Calculated properties

DD-r2SCAN gives germanium incorporated on the aluminum sublattice complexed with a nitrogen-site vacancy (Ge_{Al}–V_{N}) in wurtzite AlN (P6₃mc, #186) (μ_tot(q = -1) = 1 μB, μ_tot(q = -2) = 0 μB, q = -2 in a metastable atomic configuration) (remark: one charge is never the lowest (negative U); a lower electronic state was found; such values missed their lab check) an E_rel (q = -1, from the q = -2 geometry) of 1.12 eV, a Huang–Rhys factor in charge state -1, starting from the geometry of charge state -2 of 28, an effective mode energy in charge state -1, one-dimensional -1/-2 configuration coordinate of 35 meV, an E_rel (q = -2, from the q = -1 geometry) of 0.87 eV, a Huang–Rhys factor in charge state -2, starting from the geometry of charge state -1 of 25 and an effective mode energy in charge state -2, one-dimensional -1/-2 configuration coordinate of 29 meV.